| Formula | Symmetry | Method | Real part ε1 of the complex permittivity for 633 nm light | Imaginary part of the dielectric constant at a wavelength of 633 nm |
|---|---|---|---|---|
| La2Rh5Cu2Sb | P4/mbm | r2SCAN | 2.5 | 20 |
| Cu5Au5In2 | C2/m | r2SCAN | -11 | 8.0 |
| Nb5Mo4Al | P4/mmm | r2SCAN | -2.8 | 32 |
| Ti6FePd | C2/m | r2SCAN | -0.38 | 28 |